Calculated properties

a Ge dangling bond (backed by three Ge) near the interface of HfO2 on Ge(001), 0.7 Å into the Ge from interface 2, the lower (001) face of Ge against HfO2, total charge -1, reaction: Ge-H + H in a bond of the channel → bare Ge + H2 by HSE06 (remark: one path at one site in one model; the bonds that change differ from those named; not checked against measurements) → energy of the initial state relative to the neutral dangling bond alone, H2 in the gas and an electron at the conduction edge of Ge 0.12 eV, energy of the transition state relative to the neutral dangling bond alone, H2 in the gas and an electron at the conduction edge of Ge 0.93 eV, energy of the final state relative to the neutral dangling bond alone, H2 in the gas and an electron at the conduction edge of Ge -0.66 eV